DFT-LDA predicts that Al2SiTe(110) surface in I-42d, #122 (t_film = 14.7 Å) has an E_vac − E_CBM of 4.62 eV. vdW-DF-cx predicts that a neutral hafnium vacancy in HfAuAg in P4/nmm, #129 (24-atom supercell, elemental reference states) (remark: doubtful: it includes the strain energy of another functional's geometry) has an energy of formation of 3.54 eV.